At the r²SCAN level, ordered KBr0.5Cl0.5 (P-6m2) shows a direction-averaged optical dielectric constant of 2.036, an isotropically averaged refractive index n(λ → ∞) of 1.427 and a birefringence Δn (n_e − n_o) of 0.032.
According to PBEsol, Y2ScInN4 (Cmmm) (+1.2% biaxial strain in the (001) plane) (remark: doubtful) has a direction-averaged optical dielectric constant of 10.25 and an isotropically averaged refractive index n(λ → ∞) of 3.202.
According to GAM, HgBe4S5 (I-4m2) (under uniaxial strain of -3% in the [110] direction) has a direction-averaged optical dielectric constant of 5.706 and an isotropically averaged refractive index n(λ → ∞) of 2.389.
According to AK13, Na2TlPSe4 (I-42m) (under 2 GPa pressure) has a direction-averaged optical dielectric constant of 4.623, an isotropically averaged refractive index n(λ → ∞) of 2.150 and a birefringence Δn (n_e − n_o) of 0.114.
According to r²SCAN+D3(BJ)-ATM, Na2TiTeO6 (R3) has a direction-averaged optical dielectric constant of 3.590, an isotropically averaged refractive index n(λ → ∞) of 1.895 and a birefringence Δn (n_e − n_o) of -0.351.
Experimentally, NaCN (Fm-3m) has a refractive index of 1.452 (at 589 nm, 298 K). At the PBEsol level, antiferroelectric NaCN shows a direction-averaged optical dielectric constant of 2.301 and an isotropically averaged refractive index n(λ → ∞) of 1.517.
At the LDA level, BaPdO3 (P63mc) shows a direction-averaged optical dielectric constant of 5.670, an isotropically averaged refractive index n(λ → ∞) of 2.381 and a birefringence Δn (n_e − n_o) of 0.642.
At the r²SCAN level, Cs2S2O5 (P1) shows a direction-averaged optical dielectric constant of 2.352 and an isotropically averaged refractive index n(λ → ∞) of 1.534.